The (010) surface of CuLi4NCl2 (Immm) (14.7 Å slab) was studied in HSE06, where its VBM depth below vacuum equals 2.30 eV.

Within GAM, a lead-on-indium substitution (Pb_In) (next to 5 In and 6 Pd) in InPd (C2/m) (1 in every 15 substituted) is found to have a density of states N(E) averaged over approximately EF ± 0.4 eV of 0.376 states/eV per atom.

Within HSE06, the (100) surface of PdMgSrGe2 (I-4m2) (8.6 Å slab) is found to have a work function Φ of 3.41 eV.

ordered Mg0.25Zn0.75S0.875Se0.125 (Pm) was studied in DSH, where its computed width of the largest electronic gap close to EF equals 3.914 eV and its computed HOMO-LUMO gap equals 3.914 eV.

A neutral titanium monovacancy (V_Ti) in natisite-type TiNa2GeO5 (36-atom host supercell, chemical potentials taken from the elemental phases) was studied in PBEsol, where its formation enthalpy equals 16.06 eV.

A neutral gallium-on-aluminum antisite (Ga_Al) in ordered BaGa0.5Al0.5 (R3m) (supercell size: 28 atoms) was studied in HSE06, where its density of states N(E) averaged over approximately EF ± 0.4 eV equals 0.614 states/eV per atom.

Al3Au2AgSc3 (P31c) was studied in HSE06, where its computed band gap equals 0.00 eV.

Within r2SCAN+SOC, a neutral Ga vacancy in Ru2GaP (P4/mmm) (32-atom cell) (remark: doubtful: the average over energy may be far from the value at the Fermi level itself, and can even change the other way) is found to have a density of states N(E) averaged over approximately EF ± 0.4 eV of 0.327 states/eV per atom.

Within OFR2, a neutral lanthanum-on-calcium antisite (La_Ca) (site 1 of 2) in Sn12LaCa3 (P4/mmm) (supercell size: 32 atoms) is found to have a density of states N(E) averaged over approximately EF ± 0.4 eV of 0.472 states/eV per atom.

Within HSE06, the (001) surface of Zn2Fe (Cmcm) (4.2 Å slab) is found to have a computed band gap of 0.00 eV.

Within HSE06, marcasite-type ruthenium dinitride is found to have a computed band gap of 0.00 eV.

Within r²SCAN, the (111) surface of Rh6Ti2B (Fm-3m) (4.5 Å slab) is found to have a nearest-neighbor distance averaged over all atoms of 2.141 angstrom, a slab thickness between the outermost nuclei of 2.265 angstrom and a shortest interatomic distance of 2.030 angstrom.

Within PBEsol, the (11-20) surface of Sc2TeS (R3m) (3.8 Å film) is found to have a work function Φ of 3.74 eV.

Within r²SCAN, the (001) surface of PtGeTe (P213) (12.5 Å film) is found to have a nearest-neighbor distance averaged over all atoms of 2.520 angstrom, a slab thickness between the outermost nuclei of 11.12 angstrom and a shortest interatomic distance of 2.384 angstrom.

I substituting for Se (site 1 of 2) in LaIr4Se8 (R-3m) (1 in 16) was studied in mBEEF (remark: doubtful: it includes the strain energy of another functional's geometry), where its energy of substitution equals -0.17 eV.

Y substituting for La in La2AuZnSi2 (P-6m2) (1 in 8) was studied in r²SCAN, where its lattice parameter a equals 4.265 angstrom, its unit cell dimension c equals 8.695 angstrom, its mean distance between the dopant and its 12 nearest neighbours equals 3.251 angstrom and its relative change in volume per atom equals -1.505 %.

The (010) surface of Zn3Pd2Sr2 (C2/m) (10.3 Å slab) was studied in LDA, where its computed band gap equals 0.00 eV.

Within BEEF-vdW, a neutral Si-on-Au antisite (8-fold site) in BaAu3Si (C2/m) (30-atom cell) is found to have a density of states N(E) averaged over approximately EF ± 0.4 eV of 0.380 states/eV per atom.

Within PBEsol, the (010) surface of ZnPtSr (Pnma) (4.4 Å slab) is found to have a surface energy per unit area of 0.77 J/m2.

Within HSE06, the (100) surface of InAl2P2As (I-4m2) (4.0 Å film) is found to have a VBM depth below vacuum of 5.99 eV.

A hafnium-on-tantalum substitution (Hf_Ta) in AlCoIrTa (P4mm) (1 in every 8 substituted) was studied in r2SCAN+SOC (remark: doubtful: it includes the strain energy of another functional's geometry), where its energy of substitution equals -0.22 eV.

The (100) surface of TaZr2Ge2 (P4/mbm) (10.4 Å slab) was studied in MS-PBEl, where its density of states N(E) averaged over approximately EF ± 0.2 eV equals 0.808 states/eV per atom.

Within HISS, a neutral selenium monovacancy (V_Se) in Sr3SeTe2 (P-3m1) (supercell size: 24 atoms) is found to have a computed width of the largest electronic gap close to EF of 1.761 eV and a computed HOMO-LUMO gap of 0.738 eV.

Neutral nitrogen at an interstitial site (N_i) in BiPdSe (P3m1) (27-atom host supercell, chemical potentials taken from the elemental phases) was studied in rev-vdW-DF2 (remark: doubtful: it includes the strain energy of another functional's geometry), where its formation enthalpy equals 1.66 eV.